Computed values

Pb2CdSnSe4 (R-3m, rhombohedral) | r²SCAN+SOC (remark: doubtful: the gap is so narrow that the bands may be inverted) | electron effective mass 0.12 electron masses
Pb5TaSb3O15 (P3m1, trigonal) | mBJ | electron effective mass 0.52 electron masses
GeSe2 (germanium(IV) selenide) (P41212, tetragonal), under +3% shear between [100] and [001] | DFT (r2SCAN) | electron effective mass 0.58 electron masses
NaNCO (R3m, rhombohedral) | mBJ | electron effective mass 0.71 electron masses
C10H6Te2 (P-1, triclinic) | DFT (LDA) | electron effective mass 1.86 electron masses
C6H2Al2Cl2O4 (P-1, triclinic) | r²SCAN+D3(BJ) (remark: doubtful: two programs disagree under rVV10) | electron effective mass 1.96 electron masses
CaTiP2O8 (C2/m, monoclinic) | DFT (r2SCAN) (remark: doubtful) | electron effective mass 2.57 electron masses
CS2 (carbon disulphide) (P42/mnm, tetragonal), 1.5 GPa | HSE06+D3(BJ) | electron effective mass 0.85 electron masses
N-niobia (C2/m, monoclinic) | hybrid DFT (HSE06) | electron effective mass 0.66 electron masses; vs observed: Nb2O5 (α): electron mass 4 m_e (oxygen-deficient, n-type, Seebeck effect)
Y2TaNbO8 (Pnc2), at 12 GPa | DFT-PBEsol (remark: doubtful) | electron effective mass 1.04 electron masses
Si3TeO8 (C2, monoclinic), fixed TeSe3O8 cell | hybrid DFT (HSE06) | electron effective mass 1.57 electron masses
CdIn4P4S (R3m, rhombohedral), (0001) biaxial strain, ε_∥ = +2%, ε_⊥ = 0 | PBEsol+D3 | electron effective mass 0.04 electron masses
CAl4Br6O (R3m, rhombohedral), fixed CAl4Cl6O cell | mBEEF (remark: doubtful) | electron effective mass 1.22 electron masses
LuHI2 (P63/mmc) | HSE12s | electron effective mass 0.57 electron masses
Yb2O2S (ytterbium oxysulfide) (P-3m1, trigonal), 12 GPa | DFT (r2SCAN) | electron effective mass 0.64 electron masses
TiSHCl (R3m, rhombohedral) | r²SCAN+D3(BJ) | electron effective mass 1.66 electron masses
Al2TaNbO8 (Cm), -3% biaxial strain in the (100) plane | revTPSS (remark: doubtful) | electron effective mass 1.66 electron masses
Al6Te2Se3S (P3m1, trigonal), biaxially strained by -1% in the (0001) plane | rev-vdW-DF2 | electron effective mass 0.41 electron masses
CSe2 (carbon diselenide) (P42/mnm, tetragonal), 4 GPa | DFT (LDA) | electron effective mass 0.56 electron masses
HfZrMo4O16 (C2, monoclinic), 10 GPa | DFT-PBEsol | electron effective mass 2.01 electron masses
Ag4Y3SbO4S4 (I4mm, tetragonal) | DFT-PBEsol | electron effective mass 0.48 electron masses
Al2Si4S11 (P-1, triclinic) | rev-vdW-DF2 | electron effective mass 0.92 electron masses
Al2S3 (aluminium sulphide) (Imm2, orthorhombic) | DFT-PBEsol | electron effective mass 0.40 electron masses
BiInO3 (bismuth indate) (Pna21, orthorhombic) | DFT-PBEsol | electron effective mass 0.91 electron masses